Computed values

formula; case; functional; Wiberg bond order of the Y–O(carboxyl) bond; Wiberg bond order from yttrium to the ligand's alcohol OH; minimum yttrium–water Wiberg bond index; max. WBI(Y–OH2)
aqueous [Y(C4H5O6)(H2O)6]²⁺; "dodecahedral, singlet, ligand bound by 1 alcohol OH and 1 carboxyl O, protonated at alcohol O, carboxyl O and coordinated alcohol O; ligand, in any protonation state: L-tartrate"; ωB97M-V/SMD//B3LYP-D4 with no outer waters; 0.39; 0.30; 0.30; 0.33